At the r2SCAN level, tetragonal Cs2Rb (No. 136) shows an energy of formation of 0.0 eV per atom.
At the r2SCAN level, Ni2Al2Si (P-3m1) shows an energy of formation of -0.6 eV per atom.
At the r²SCANh level, tetragonal TiZn16Ge7Si8As32 (No. 81) shows an energy of formation of -0.3 eV per atom.
According to r²SCAN+rVV10, rhombohedral TlTbS2 (No. 166) has an energy of formation of -1.7 eV per atom.
According to r²SCAN+rVV10, Ag2GeO3 (Cmc21) has an energy of formation of -1.0 eV per atom.
At the r2SCAN level, monoclinic Fe2Pd7 (No. 12) shows an energy of formation of -0.1 eV per atom.
According to r²SCAN+D4, monoclinic Nb2S (No. 12) has an energy of formation of -0.8 eV per atom.
At the r²SCAN+rVV10 level, tetragonal YPS4 (yttrium thiophosphate) (No. 142) shows an energy of formation of -1.2 eV per atom.